Calculations on YNi3Cu2 in P6/mmm (+1.5% biaxial strain in the (0001) plane, other dimensions held) with hybrid DFT (HSE06) yield a calculated electronic band gap of 0.0 eV. Calculations on tetragonal Ca₃Cu₂Mg in P4/mmm (-1% (100) biaxial strain) with hybrid DFT (HSE06) yield a calculated electronic band gap of 0.0 eV. Calculations on TlBiSe2 in R3m with hybrid DFT (HSE06) yield a calculated electronic band gap of 0.8 eV. With rSCAN, we obtain for SnGe5 in Imm2 (+4.5% biaxial strain in the (010) plane, other dimensions held) a calculated electronic band gap of 0.0 eV.